DFT results

| Crystal | Case | Theory | Remark | Result |
|---|---|---|---|---|
| TiN/o-Hf0.5Zr0.5O2/TiN stack in short circuit ((001)-oriented Pca2_1 film, Ti-terminated (111) electrodes) | 8 cation planes thick, ordered alloy, rock-salt TiN strained to fit the film, abrupt single-domain model, polarization counted from cubic fluorite, with 1/6 O removed for each outermost cation at its top interface, polarized toward the top interface, at the interface that the polarization points away from | r2SCAN+rVV10 | not checked against measurements | distance from the film's outermost cations to the electrode's first plane 2.77 Å; buckling of the electrode's first plane 0.17 Å; Bader charge of the nearer half of the electrode 6.06 e/nm²; mean Bader charge of the film's outermost O -1.40 e; greatest height of the film's O beyond its outermost cations 1.66 Å |
| a shorted capacitor of polar (Pca21) Hf0.5Zr0.5O2 (001) between W(110) electrodes | 8 cation planes thick, ordered alloy, bcc W strained to fit the film, abrupt single-domain model, polarization counted from cubic fluorite, with 1/2 F added for each outermost cation at its top interface, polarized toward the top interface, at the interface that the polarization points toward | r2SCAN+rVV10 | not checked against measurements; the film reconstructed here | distance from the film's outermost cations to the electrode's first plane 2.72 Å; buckling of the electrode's first plane 0.29 Å; Bader charge of the nearer half of the electrode 1.79 e/nm²; mean Bader charge of the film's outermost F -0.81 e; mean Bader charge of the film's outermost O -1.26 e; greatest height of the film's F beyond its outermost cations 0.18 Å |
| short-circuited Ru(0001)/Hf0.5Zr0.5O2(111)/Ru(0001) capacitor with a polar Pca2_1 film | 6 cation planes thick, ordered alloy, hcp Ru strained to fit the film, abrupt single-domain model, polarization counted from cubic fluorite, with La in place of all the outermost cations and 1/2 O removed for each outermost cation at its top interface, polarized toward the top interface, at the interface that the polarization points away from | r2SCAN+rVV10 | not checked against measurements | distance from the film's outermost cations to the electrode's first plane 2.89 Å; buckling of the electrode's first plane 0.15 Å; Bader charge of the nearer half of the electrode 1.36 e/nm²; mean Bader charge of the film's outermost O -1.24 e; greatest height of the film's O beyond its outermost cations 0.98 Å |